DFT results

- orthorhombic CuCoSnSe4 in No. 74, under biaxial strain of +3% in the (001) plane, other dimensions fixed: HSEsol computed E_g 0.72 eV
- orthorhombic Sc4SiSe3 in No. 65: DFT (r2SCAN) computed E_g 0.00 eV